With r2SCAN+SOC, we obtain for La4Bi2AsN2 (C2/m) (remark: doubtful) a density of states within about 0.2 eV of the Fermi level of 0.238 states/eV per atom. Calculations on a (101)-oriented surface of tetragonal Sc3Pt2In (No. 123) (9.4 Å thick film) with HSE yield a density of states within about 0.2 eV of the Fermi level of 0.441 states/eV per atom. Calculations on the (010) surface of La2AgCu (Pmn21) (7.5 Å film) with GGA-PBEsol yield a density of states within about 0.2 eV of the Fermi level of 0.997 states/eV per atom. With r²SCAN, we obtain for a (111) film of K2VBr6 (about 12 Å thick (on the ordered crystal's own axes), with Cs for the outermost K) (remark: doubtful: the average over energy may be far from the value at the Fermi level itself, and can even change the other way) a density of states within about 0.2 eV of the Fermi level of 0.522 states/eV per atom. Calculations on a (0001)-oriented surface of hexagonal TaNi3 (No. 194) (8.5 Å thick film) with optB86b-vdW yield a density of states within about 0.2 eV of the Fermi level of 0.669 states/eV per atom. Calculations on a (111)-oriented surface of cubic Cu3Si (tricopper silicide) (No. 221) (8.3 Å thick film) with HSE03 yield a density of states within about 0.2 eV of the Fermi level of 0.308 states/eV per atom. With r²SCAN, we obtain for orthorhombic HfPtPd2 (No. 63) a density of states within about 0.2 eV of the Fermi level of 0.253 states/eV per atom. Calculations on a sheet of 4Hb-TaS2 (P63/mmc) (3 layers) with rMS-RPBEl yield a density of states within about 0.2 eV of the Fermi level of 0.534 states/eV per atom. Calculations on a (110)-oriented surface of super-Cmcm indium antimonide (13.0 Å thick film) with GGA-PBEsol (remark: doubtful) yield a density of states within about 0.2 eV of the Fermi level of 0.500 states/eV per atom. With LDA, we obtain for the (001) surface of TaRhSi (Pnma) (10.9 Å film) a density of states within about 0.2 eV of the Fermi level of 0.664 states/eV per atom. Calculations on a (010)-oriented surface of orthorhombic MnB4 (manganese tetraboride) (No. 58) (8.0 Å thick film) with GGA-PBEsol yield a density of states within about 0.2 eV of the Fermi level of 0.323 states/eV per atom, a spin polarisation near the Fermi level of 0.24 % and a largest spin moment on one atom of 0.224 μB. With optB86b-vdW, we obtain for a (0001) film of Fe2Al (about 10 Å thick ({111} on the underlying cubic axes)) a density of states within about 0.2 eV of the Fermi level of 0.581 states/eV per atom, a spin polarisation near the Fermi level of -18.79 % and a largest spin moment on one atom of 2.352 μB. Calculations on a (100)-oriented surface of orthorhombic Ta5Pd (No. 65) (4.6 Å thick film) with r²SCAN yield a density of states within about 0.2 eV of the Fermi level of 1.250 states/eV per atom. Calculations on a (110)-oriented surface of tetragonal TaAu2Cu (No. 123) (4.1 Å thick film) with BLYP yield a density of states within about 0.2 eV of the Fermi level of 0.782 states/eV per atom. With r²SCAN, we obtain for a (0001)-oriented surface of hexagonal Co3PtNi3 (No. 176) (8.2 Å thick film) a density of states within about 0.2 eV of the Fermi level of 0.974 states/eV per atom, a spin polarisation near the Fermi level of -70.05 % and a largest spin moment on one atom of 2.100 μB. Calculations on the (100) surface of ZrMoO4 (Cmmm) (10.0 Å film) with HSE yield a density of states within about 0.2 eV of the Fermi level of 0.090 states/eV per atom, a spin polarisation near the Fermi level of 99.96 % and a largest spin moment on one atom of 1.532 μB. Calculations on a (110)-oriented surface of tetragonal Ta8Ir (No. 139) (13.7 Å thick film) with HSE yield a density of states within about 0.2 eV of the Fermi level of 0.718 states/eV per atom. With r2SCAN+D3(BJ), we obtain for a (001)-oriented surface of monoclinic La2Rh2Zn (No. 15) (11.5 Å thick film) a density of states within about 0.2 eV of the Fermi level of 0.593 states/eV per atom. Calculations on a (0001) slab of MnAu3 (thickness ~9 Å, Pt replacing the outermost Au atoms) with r²SCAN (remark: doubtful) yield a density of states within about 0.2 eV of the Fermi level of 0.396 states/eV per atom and a spin polarisation near the Fermi level of 6.78 %. With HISS, we obtain for the (001) surface of LaPd2Au (Pmma) (20.5 Å film) a density of states within about 0.2 eV of the Fermi level of 0.292 states/eV per atom. Calculations on a (11-20)-oriented surface of hexagonal CaHg2 (No. 191) (4.9 Å thick film) with r2SCAN+D3(BJ)-ATM+SOC (remark: doubtful) yield a density of states within about 0.2 eV of the Fermi level of 0.755 states/eV per atom. Calculations on a (110) slab of Ta8Zn (thickness ~14 Å, Ti replacing the outermost Ta atoms) with HISS yield a density of states within about 0.2 eV of the Fermi level of 0.509 states/eV per atom, a spin polarisation near the Fermi level of 15.17 % and a largest spin moment on one atom of 1.554 μB. Calculations on the (11-20) surface of In5P4As (R-3m) (7.7 Å film) with r²SCAN (remark: doubtful) yield a density of states within about 0.2 eV of the Fermi level of 0.292 states/eV per atom. Calculations on a (110)-oriented surface of monoclinic TiTa2C2 (No. 15) (8.8 Å thick film) with r²SCAN yield a density of states within about 0.2 eV of the Fermi level of 0.446 states/eV per atom. With HSE03+SOC, we obtain for a (10-10)-oriented surface of hexagonal BaAg2Al (No. 194) (11.9 Å thick film) a density of states within about 0.2 eV of the Fermi level of 0.569 states/eV per atom. With r²SCAN, we obtain for the (11-20) surface of MgZr2N (R3m) (9.8 Å film) a density of states within about 0.2 eV of the Fermi level of 0.724 states/eV per atom. Calculations on a (110)-oriented surface of monoclinic La8AgCu2 (No. 12) (9.9 Å thick film) with r²SCAN yield a density of states within about 0.2 eV of the Fermi level of 1.158 states/eV per atom. Calculations on a (10-10)-oriented surface of trigonal TiNi2Si6 (No. 164) (9.6 Å thick film) with GGA-PBEsol yield a density of states within about 0.2 eV of the Fermi level of 0.407 states/eV per atom. Calculations on tetragonal BaLa2Zn3 (No. 123) with GGA-PBEsol yield a density of states within about 0.2 eV of the Fermi level of 0.863 states/eV per atom, a shear modulus (Hill average) of 23.70 GPa, a Young's modulus (Hill average) of 59.58 GPa, an elastic constant C11 of 61.62 GPa, an elastic constant C12 of 30.18 GPa and an elastic constant C13 of 30.22 GPa. Calculations on tetragonal ErV2Ga4 (No. 139) with SCAN+rVV10 yield a density of states within about 0.2 eV of the Fermi level of 0.494 states/eV per atom, a spin polarisation near the Fermi level of 0.48 % and a largest spin moment on one atom of 3.104 μB. Calculations on tetragonal ZrRu2Si2 (No. 139) with vdW-DF2 yield a density of states within about 0.2 eV of the Fermi level of 0.396 states/eV per atom. With BEEF-vdW, we obtain for a (010)-oriented surface of monoclinic CaY5Se6 (No. 12) (6.0 Å thick film) a density of states within about 0.2 eV of the Fermi level of 0.689 states/eV per atom.